| crystal | system | method | shortest N–Ru bond length between adsorbate and surface [Å] | length of the longest C-N bond within the adsorbed species [Å] | length of the N–N bond in the adsorbed state [Å] |
|---|---|---|---|---|---|
| (CH₃)₂NNH₂ adsorbed on Ru(0001) with a precoverage of 2.0 CH₂CHCHCH₂ nm⁻² | 1.02 nm² surface supercell | rev-vdW-DF2 | 2.20 | 1.48 | 1.48 |